1. wurtzite GaN in P63mc, Li on Ga's site next to S on N's site, charge +1, spin 1, about Cs symmetry, nucleus: Ga with 4 N at 1.94 to 1.95 Å, 3.53 Å from the atom with the most spin, mean of 2 alike: r2SCAN on HSE06 geometries (remark: the sign means little, as η is near 1) ⁶⁹Ga quadrupolar coupling constant C_Q 1.97 MHz